Computed values

| compound | symmetry | system | theory | remark | result |
|---|---|---|---|---|---|
| monoclinic Pb3 Se1 Te5 Zn3 | Cm, No. 8 | - | LDA | - | computed direct band gap 0.551 eV |
| VS2 | R-3m | - | PBEsol+DMFT | not the ground state | max. long-lived d moment (PM state) 0.432 Bohr magnetons; highest instantaneous on-site magnetic moment of the d electrons 1.837 Bohr magnetons; m*/m_band 1.433 |
| orthorhombic Bi4 O4 Se3 | Amm2, No. 38 | - | PBEsol | - | V/N 19.4 Å³/atom |
| monoclinic La3 S3 Sc2 Se3 Y1 | Cm, No. 8 | in the unit cell of La3YLu2Se3S3 | PBEsol | - | lowest Γ-point phonon frequency excluding acoustic modes (imaginary reported as negative) 89.15 cm-1 |
| cubic I2 K6 O1 S1 | Fm-3m, No. 225 | - | LDA | - | computed band gap 1.17 eV |
| WPd2Ag | P4/mmm | +1.5% biaxial strain in the (001) plane, other dimensions held | rMS-RPBEl | - | DOS within ~0.2 eV of EF 0.443 states/eV per atom; average Fermi velocity 5.746 10⁵ m/s; strain energy per atom 9.360 meV atom⁻¹; half-trace of the in-plane stress tensor (compression negative) 6.136 GPa |
| tetragonal calcium oxide (CaO) | P4_2/mnm, No. 136 | - | SevenNet-0 (machine-learned potential) | - | lowest Γ-point phonon frequency excluding acoustic modes (imaginary reported as negative) 72.10 cm-1 |
| cubic Laves phase TiCo2 | - | under biaxial strain of +3% in the (110) plane, other dimensions fixed | MS-PBEl | - | DOS within ~0.2 eV of EF 1.457 states/eV per atom; strain energy per atom 31.61 meV atom⁻¹; half-trace of the in-plane stress tensor (compression negative) 13.36 GPa |
| MoCdInF6 | P312 | - | r2SCAN | - | maximum spin magnetic moment on a single atom 1.992 Bohr magnetons |
| Ba3SrSn2S8 | C2 | - | HISS | - | computed band gap 4.18 eV |
| LaAuZnGa2 | I-4m2 | - | AM05 | - | formation enthalpy -0.63 eV/atom |
| tetragonal Ni1 Ta1 | P4/mmm, No. 123 | - | HISS | - | DOS within ~0.2 eV of EF 0.667 states/eV per atom; average Fermi velocity 5.887 10⁵ m/s |
| tetragonal Ga1 In1 Sc1 Y1 | P4mm, No. 99 | - | PBEsol | - | DOS within ~0.2 eV of EF 0.536 states/eV per atom; average Fermi velocity 3.708 10⁵ m/s; polycrystalline shear modulus in the Voigt-Reuss-Hill approximation 28.66 GPa; Young's modulus (Voigt–Reuss–Hill average) 75.96 GPa; second-order elastic constant C11 86.73 GPa; second-order elastic constant C12 64.17 GPa |
| tetragonal Al1 B1 P2 | P-4m2, No. 115 | -0.5% equibiaxial strain in (001) | LDA | - | computed band gap 0.55 eV |
| monoclinic Au1 Pd1 Zn1 | Cm, No. 8 | - | AM05 | - | DOS within ~0.2 eV of EF 0.226 states/eV per atom |
| hexagonal C2 S1 Zr3 | P6_3/mmc, No. 194 | - | OFR2 | doubtful: it includes the strain energy of another functional's geometry | formation enthalpy -1.39 eV/atom |
| rhombohedral Cd5 Mg1 Te6 | R3, No. 146 | - | WC | doubtful: it includes the strain energy of another functional's geometry | formation enthalpy -0.43 eV/atom |
| half-Heusler TiPtGe | - | - | r²SCAN0 | - | V/N 17.2 Å³/atom |
| CH2N4 | P1 | at 2 GPa | HISS | - | computed direct band gap 7.234 eV |
| monoclinic As3 Cd2 P1 Sn2 | C2, No. 5 | - | PBEsol | - | bulk modulus 57 GPa |
| δ-GaSe | P63mc | +2% uniaxial strain along [1-100], other dimensions held | r²SCAN+D3(BJ) | - | average nearest-neighbor distance ⟨dNN⟩ 2.448 Å; minimum distance from Se to its nearest neighbors 2.463 Å; largest Se–ligand distance in the first coordination shell 2.476 Å |
| tetragonal Al1 Au1 Ti1 | I4mm, No. 107 | - | PBEsol | - | orientation-averaged ρλ product 13.17 10⁻¹⁶ Ω m²; (ρλ)_ab 13.78 10⁻¹⁶ Ω m²; c-axis resistivity scaling figure of merit (ρ0λ) 12.11 10⁻¹⁶ Ω m²; ν_VRH 0.311; polycrystalline longitudinal elastic wave velocity vl 4.863 km/s; polycrystalline transverse sound velocity 2.549 km/s |
| spinel cadmium aluminate | - | [110], [001] shear strain component = +1.5% | PBEsol | - | strain energy per atom 0.740 meV atom⁻¹; shear stress τ 1.506 GPa |
| YPtP | P-6m2 | - | mBEEF | - | V/N 18.8 Å³/atom |